First-principles data

CH₃OH* + O* → CH₃O* + OH* over Ru(0001) at an O precoverage of 11.8 per nm², 1.02 nm² cell
functional: optB88-vdW//rev-vdW-DF2
remark: the same calculation in rev-vdW-DF2 missed its lab check on clean surfaces' barriers
barrier height from the separately adsorbed reactants: 0.54 eV
ETS − E(separately adsorbed products): 0.53 eV
transition-state energy relative to that on the clean surface, both referenced to the gas phase: 1.26 eV

the reaction MoO2Cl2* + H* → MoO2Cl* + HCl* on Si-terminated Mo3Si(110)
functional: RPBE//rev-vdW-DF2
barrier height from the separately adsorbed reactants: 0.72 eV

elementary step MoO(NH₂)Cl₃* + H* → MoO(NH₂)Cl₂* + HCl* on β-Mo₂N(001) with mixed Mo/N termination
functional: r²SCAN+rVV10//rev-vdW-DF2
remark: the same calculation in rev-vdW-DF2 missed its lab check; close to its periodic image, so may depend on the cell's size; probably too high; only an estimate, as no saddle converged
barrier height from the separately adsorbed reactants: 1.38 eV

ε-TaN(101̄1) surface reaction TaNI₂(ad) + H(ad) → TaNI(ad) + HI(ad) (N termination)
functional: RPBE//rev-vdW-DF2
remark: only an estimate, as no saddle converged
barrier height from the separately adsorbed reactants: 2.41 eV

*CH₃C(O)CC(CH)O + *O → *CH₂C(O)CC(CH)O + *OH on Ir(211)
functional: optB88-vdW//rev-vdW-DF2
remark: the same calculation in rev-vdW-DF2 missed its lab check
barrier height from the separately adsorbed reactants: 1.32 eV

the reaction Al(C2H5)3* + NiCl2* → Al(C2H5)3Cl* + NiCl* on Al/Ni-terminated NiAl(110)
functional: rev-vdW-DF2
remark: this method missed its lab check; the saddle is only one stage's, and another may be higher; DFT didn't follow the whole path
barrier height from the separately adsorbed reactants: 0.89 eV

HBr(a) + O(a) → OH(a) + Br(a) on Mo(110)
functional: optB88-vdW//rev-vdW-DF2
remark: the same calculation in rev-vdW-DF2 missed its lab check
barrier height from the separately adsorbed reactants: 0.02 eV

reaction TiF* + H* → Ti* + HF* on Si/Ti-terminated C54-TiSi2(131) (axes a < b < c)
functional: r²SCAN+rVV10//rev-vdW-DF2
remark: the same calculation in rev-vdW-DF2 missed its lab check; only an estimate, as no saddle converged
barrier height from the separately adsorbed reactants: 2.08 eV

the reaction CH3NC(CH3)NCH* + O* → CH3NC(CH3)NC* + OH* on Rh(111)
functional: r²SCAN+rVV10//rev-vdW-DF2
remark: the same calculation in rev-vdW-DF2 missed its lab check; the slab's lower magnetic state isn't used
barrier height from the separately adsorbed reactants: 1.59 eV

elementary step Al(CH₃CH(CH₂)CH₃)2* + ScCl₃* → Al(CH₃CH(CH₂)CH₃)2Cl* + ScCl₂* on Al₃Sc(111) with mixed Al/Sc termination
functional: rev-vdW-DF2
remark: this method missed its lab check
barrier height from the separately adsorbed reactants: 1.05 eV

*N₂H₄ + *F → *NH₂NH + *HF on W(110)
functional: RPBE//rev-vdW-DF2
remark: a lower minimum lies just before the saddle
barrier height from the separately adsorbed reactants: 0.68 eV

reaction Co(tmeda)Cl2* + SiI3* → Co(tmeda)Cl* + SiClI3* on Si-terminated CoSi2(111), tmeda: tetramethylethylenediamine
functional: rev-vdW-DF2
remark: this method missed its lab check; close to its periodic image, so may depend on the cell's size; the path may rise further; the barrier may be far too high, as the path may not begin at the reactant's lowest pose; only an estimate, as no saddle converged
barrier height from the separately adsorbed reactants: 1.38 eV

SiCH₃(a) + H(a) → CH₄(a) + Si(a) on Ni(111)
functional: optB88-vdW//rev-vdW-DF2
remark: the same calculation in rev-vdW-DF2 missed its lab check
barrier height from the separately adsorbed reactants: 2.23 eV

CH₃CH(CH₃)CH₃* formation via Ru(CH₃CH(CH₂)CH₃)Cl(CO)₃* + H* → RuCl(CO)₃* + CH₃CH(CH₃)CH₃* on the RuAl(100) surface terminated by aluminum
functional: rev-vdW-DF2
remark: this method missed its lab check
barrier height from the separately adsorbed reactants: 1.56 eV

elementary step H₂O(ads) + F(ads) → HF(ads) + OH(ads) on tetragonal WSi₂(112) with Si termination
functional: RPBE//rev-vdW-DF2
remark: the surface itself rearranges
barrier height from the separately adsorbed reactants: 0.69 eV

the reaction NH2* + O* → NH* + OH* on Ni-terminated δ-Ni2Si(100) (axes b < a < c)
functional: r²SCAN+rVV10//rev-vdW-DF2
remark: the same calculation in rev-vdW-DF2 missed its lab check; a lower minimum lies just before the saddle
barrier height from the separately adsorbed reactants: 0.88 eV